First-principles data

Calculations on the ligand transfer F* + Al(C2H5)3 → C2H5* + AlF(C2H5)2, which hands C2H5 to a top Zn atom (originally bonded to 4 F and 1 O) on fluorinated wurtzite ZnO (10-10) surface with an F coverage of 11.9 nm⁻² (1.34 nm² surface cell) with rev-vdW-DF2//r²SCAN+rVV10 (remark: not checked against measurements; the surface is metastable, as it has a lower form) yield a reaction energy ΔE = E(separated products) − E(separated reactants) of -0.64 eV.
With r²SCAN, we obtain for a Mo atom (bonded to 13 Mo at 2.54 to 3.25 Å; 2.2 Å into the electrode from the electrode's outer plane) in a stack of monoclinic HfO2(010) between Mo(110) electrodes (remark: one small model of the interface) a Mo Bader charge (ground state) of 0.02 e.